reaction SiN(CH3)2* → N(CH3)2* + Si* on Si-terminated HfSi(210) (axes b < c < a)
functional: rev-vdW-DF2
N-Si distance in the transition state (breaking bond): 2.78 Å
magnitude of the transition state's imaginary frequency (rigid slab): 98 cm-1
net Bader charge on the adsorbate in the transition state: -0.80 e
zero-point correction to the forward barrier: -0.06 eV

gas-phase dissociative electron attachment e⁻ + AsH(NHMe)2 → As(NHMe)2 + H⁻
functional: ωB97M-V//ωB97X-D3(BJ)
remark: not checked against measurements
thermochemical threshold energy at 0 K: 2.16 eV

the aqueous cleavage of the Si-N bond of Si(SiH3)(NH2)2-NHSiH3 (a cluster model of silicon-rich nitride) by acid hydrolysis with H3O⁺, 3 further explicit waters, etchant at 1 mol/L, associative path
functional: r²SCAN-D4/SMD//B3LYP-D4
remark: this method missed its lab check; probably overstates the barrier, as another protonated group would leave first; ωB97M-V's Si-N barriers are far below those from measured etch rates
Gibbs energy barrier at 25 °C (largest rise from the reactants or any minimum reached first, even off the path): 54.4 kJ/mol
log10 of the Eyring rate per bond in s⁻¹ (25 °C, 1 mol/L of etchant): 3.3

gaseous Al(OH)2, name: dihydroxoaluminium
functional: CCSD(T)//ωB97X-D3(BJ)
remark: not checked against measurements; a structure keeps a stray imaginary mode
adiabatic ionization energy: 7.25 eV

gas-phase dissociative electron attachment e⁻ + SnMe2(OH) → SnMe2 + OH⁻
functional: PBE0-D3(BJ)//ωB97X-D3(BJ)
remark: not checked against measurements
thermochemical threshold energy at 0 K: 1.23 eV

amorphous HfO₂ surface with an OH density of 6.7 nm⁻², reaction MoCl5 → MoCl4* + Cl* at a full inhibitor layer of butanethiol (bound by BuSH + OH* → C4H9S* + H2O; 3.3 per nm²), 1.19 nm² supercell, gas pressure 10 Pa
functional: transition-state theory on rev-vdW-DF2//r²SCAN+rVV10
remark: not checked against measurements; from a constrained structure, not a true saddle; one patch of a glass that a learned potential made; other bonds change too; the product can fall back, so it assumes a further step that takes 1 s; with estimated vibrations
log10 of the net rate per site in s⁻¹, ignoring competing reactions (250 °C): -9.1
log10 of the net rate per site in s⁻¹, ignoring competing reactions (400 °C): -10.2
log10 of the net rate per site in s⁻¹, ignoring competing reactions (550 °C): -10.8

elemental silicon, In_Si-Hᵢ associate, q = 0, point group C1, approximately Cs
functional: RPBE at r²SCAN's lattice
bond length H-Si (at the defect, 64-site cell, one k-point): 1.502 Å

(101̄0)-cut slab of B4 (wurtzite, P63mc) GaN with 5 cationic layers and vacuum on both sides, clean slab
functional: r²SCAN+rVV10
remark: not checked against measurements
surface energy (mean of both faces): 2.09 J/m²
energy relative to the bulk wurtzite (P63mc) phase: 431.9 meV per cation
magnitude of the difference between its faces' vacuum levels: 0.00 eV

OH-terminated amorphous SiO₂ (4.1 OH nm⁻²), reaction O-H* + WF6 → O-WF5* + HF (first ligand exchange), 1.45 nm² supercell
functional: rev-vdW-DF2//r²SCAN+rVV10
remark: r2SCAN+rVV10 missed its lab check on barriers; one patch of a glass that a learned potential made
activation barrier (from the adsorbed state): 0.63 eV
transition-state energy (relative to the separated reactants): 0.17 eV
reverse barrier (from the adsorbed products): 0.45 eV
overall barrier (largest rise from any state to a later one, desorption included): 0.66 eV

gaseous Cu(hfac)2, hfac: hexafluoroacetylacetonato
functional: PBE0-D3(BJ)
Cu-O distance (centre to ligand): 1.911 Å
intrinsic atomic orbital charge on the central Cu: 1.30 e
Bader charge on the central Cu: 1.28 e

Si-C bond oxidation by H₂O₂(aq) (low-k organosilicate, cluster model Si(OH)₃-CH₃), 3 additional explicit water molecules, 1 M etchant, stepwise oxidation
functional: r²SCAN-D4/SMD//B3LYP-D4
remark: this method missed its lab check
Gibbs energy barrier at 25 °C (largest rise from the reactants or any minimum reached first): 118.5 kJ/mol
log10 of the Eyring rate per bond in s⁻¹ (25 °C, 1 mol/L of etchant): -8.0

perovskite-phase SrTiO₃ with Zr occupying 1 of the Ti sites in 4 formula units, (001) epilayer with -1% biaxial strain, sp. gr. P1
functional: DFT-PBEsol
remark: not checked against measurements; for one orientation of the dopants; its symmetry isn't settled
lowest zone-center optical phonon (20-atom cell, no LO-TO splitting): 28 cm-1
highest zone-center optical phonon (20-atom cell, no LO-TO splitting): 819 cm-1

conversion of aqueous [Pt(H₂O)₄]²⁺ to [Pt(C₃H₄N₂)(OH)(H₂O)₂]⁺ by uptake of C₃H₃N₂⁻ and loss of H₂O, ligand, in any protonation state: imidazole
functional: PBE0-D3(BJ)/SMD//B3LYP-D4 with no outer waters
remark: the same calculation in ωB97M-V/SMD missed its lab check; the method's mean absolute error on like measurements is 8.8 log units
log10 of the binding constant at 25 °C: 36.5

trigonal Ni₂Al₃ in P3̄m1, vacancy-mediated Ni self-diffusion jump, d = 4.15 Å, Δ(x, y, z) = (0.33, 0.67, 0.71) in fractional coordinates
functional: RPBE
remark: not checked against measurements; the jump passes through an intermediate minimum
energy barrier: 2.24 eV

zinc-blende SiGe in F-43m, interstitial Mn, an ordered alloy, net spin 5 μB at charge +2 and 4 μB at charge +1
functional: DFT-HSE06
transition level above valence band (+2/+1): 0.37 eV
transition level below conduction band (+2/+1): 0.72 eV

Rh(CO)₄ on the (111) surface of rhodium
functional: rev-vdW-DF2
remark: this method missed its lab check; a ligand is bound by another atom than usual
formation energy (against Rh(s), CH4(g), H2O(g) and H2(g)): 4.63 eV